Calculated properties

Crystal, System, Method, Remark, Result
gaseous RuI(CO)4, name: tetracarbonyliodoruthenium, PBE0-D3(BJ)//ωB97X-D3(BJ), "not checked against measurements; probably a little low, as the bonds to iodine come out too short", vertical electron affinity 2.27 eV; anion vertical detachment energy 3.24 eV
SiGe cluster model Ge(SiH3)2(OH)-H undergoing Ge-H oxidation by H2O2 in water, "single-step oxidation in 1 M etchant, 3 extra water molecules treated explicitly", B3LYP-D4/C-PCM, "this method missed its lab check; B3LYP-D4 and ωB97M-V disagree, so the saddle may be misplaced; ωB97M-V's barriers for Ge and SiGe are far above those from measured etch rates", Gibbs energy rise at 25 °C (between the two points that set ωB97M-V's barrier) 109.2 kJ/mol